Calculated properties

With r²SCAN, we obtain for an Nb atom inserted into amorphous Ta₄N (relaxed from the largest voids, mean over sites) (remark: this method missed its lab check; a learned potential made the glass; single hops understate the barrier to diffusion) an Em of the easiest single hop of 2.38 eV and an insertion energy at the transition state of the easiest hop, with respect to bulk Nb of 2.44 eV.
Calculations on an Y atom inserted into amorphous ZrB₂ (relaxed from the largest voids, mean over sites) with PBEsol on r2SCAN geometries (remark: the same calculation in r2SCAN missed its lab check; a learned potential made the glass; the glass settled further at some sites; single hops understate the barrier to diffusion) yield an Em of the easiest single hop of 2.64 eV and an insertion energy at the transition state of the easiest hop, with respect to bulk Y of 3.91 eV.
With r²SCAN, we obtain for an Ga atom inserted into amorphous Ru₇₂B₂₈ (relaxed from the largest voids, mean over sites) (remark: this method missed its lab check; a learned potential made the glass; other atoms move most in some hops; single hops understate the barrier to diffusion) an Em of the easiest single hop of 1.63 eV.
With PBEsol on r2SCAN geometries, we obtain for an Zn atom inserted into amorphous Cu₅₀Ta₅₀ (relaxed from the largest voids, mean over sites) (remark: the same calculation in r2SCAN missed its lab check; a learned potential made the glass; single hops understate the barrier to diffusion) an Em of the easiest single hop of 0.86 eV.
Calculations on an Sn atom inserted into amorphous W₃₉Si₂₃N₃₈ (relaxed from the largest voids, mean over sites) with RPBE on r2SCAN geometries (remark: the same calculation in r2SCAN missed its lab check; a learned potential made the glass; other atoms move most in some hops; the glass settled further at some sites; single hops understate the barrier to diffusion) yield an Em of the easiest single hop of 2.31 eV.
With PBEsol on r2SCAN geometries, we obtain for an B atom inserted into amorphous Ti₄₇N₃₃O₂₀ (relaxed from the largest voids, mean over sites) (remark: the same calculation in r2SCAN missed its lab check; a learned potential made the glass; some hops don't start from their lowest state; single hops understate the barrier to diffusion) an Em of the easiest single hop of 1.03 eV and an insertion energy at the transition state of the easiest hop, with respect to bulk B of 1.70 eV.
With r²SCAN, we obtain for an extra In atom in amorphous Ru46W28N26 (relaxed from the largest voids, mean over sites) (remark: this method missed its lab check; a learned potential made the glass; other atoms move most in some hops; single hops understate the barrier to diffusion) an Em of the easiest single hop of 2.19 eV.
With PBEsol on r2SCAN geometries, we obtain for an Hf atom inserted into amorphous Ru₅₀Zr₅₀ (relaxed from the largest voids, mean over sites) (remark: the same calculation in r2SCAN missed its lab check; a learned potential made the glass; other atoms move most in some hops; single hops understate the barrier to diffusion) an Em of the easiest single hop of 1.28 eV.
Calculations on an Be atom inserted into amorphous Ru₃₇Ta₃₇N₂₆ (relaxed from the largest voids, mean over sites) with PBEsol on r2SCAN geometries (remark: the same calculation in r2SCAN missed its lab check; a learned potential made the glass; single hops understate the barrier to diffusion) yield an Em of the easiest single hop of 1.07 eV and an insertion energy at the transition state of the easiest hop, with respect to bulk Be of 0.70 eV.
Calculations on an Na atom inserted into amorphous W₅₀Si₂₀N₃₀ (relaxed from the largest voids, mean over sites) with PBEsol on r2SCAN geometries (remark: the same calculation in r2SCAN missed its lab check; a learned potential made the glass; the glass settled further at some sites; single hops understate the barrier to diffusion) yield an Em of the easiest single hop of 2.01 eV and an insertion energy at the transition state of the easiest hop, with respect to bulk Na of 2.55 eV.
With PBEsol on r2SCAN geometries, we obtain for an Ge atom inserted into amorphous W₃₉Si₂₃N₃₈ (relaxed from the largest voids, mean over sites) (remark: the same calculation in r2SCAN missed its lab check; a learned potential made the glass; the glass settled further at some sites; single hops understate the barrier to diffusion) an Em of the easiest single hop of 1.37 eV and an insertion energy at the transition state of the easiest hop, with respect to bulk Ge of 1.90 eV.
With PBEsol on r2SCAN geometries, we obtain for an Nb atom inserted into amorphous TaC (relaxed from the largest voids, mean over sites) (remark: the same calculation in r2SCAN missed its lab check; a learned potential made the glass; the glass settled further at some sites; other atoms move most in some hops; single hops understate the barrier to diffusion) an Em of the easiest single hop of 2.26 eV.
With r²SCAN, we obtain for an extra Bi atom in amorphous W36Si14N50 (relaxed from the largest voids, mean over sites) (remark: this method missed its lab check; a learned potential made the glass; a lower path may be missing; the glass settled further at some sites; single hops understate the barrier to diffusion) an Em of the easiest single hop of 2.34 eV.
Calculations on an Ga atom inserted into amorphous Ir₄₅Ta₅₅ (relaxed from the largest voids, mean over sites) with PBEsol on r2SCAN geometries (remark: the same calculation in r2SCAN missed its lab check; a learned potential made the glass; single hops understate the barrier to diffusion) yield an Em of the easiest single hop of 1.41 eV.
With r²SCAN, we obtain for an In atom inserted into amorphous Ta₄N (relaxed from the largest voids, mean over sites) (remark: this method missed its lab check; a learned potential made the glass; single hops understate the barrier to diffusion) an Em of the easiest single hop of 2.11 eV and an insertion energy at the transition state of the easiest hop, with respect to bulk In of 2.71 eV.
Calculations on an Hf atom inserted into amorphous Cu₅₀Zr₅₀ (relaxed from the largest voids, mean over sites) with PBEsol on r2SCAN geometries (remark: the same calculation in r2SCAN missed its lab check; a learned potential made the glass; other atoms move most in some hops; single hops understate the barrier to diffusion) yield an Em of the easiest single hop of 0.97 eV.
With r²SCAN, we obtain for an K atom inserted into amorphous TiN (relaxed from the largest voids, mean over sites) (remark: this method missed its lab check; a learned potential made the glass; the glass settled further at some sites; single hops understate the barrier to diffusion) an Em of the easiest single hop of 2.31 eV.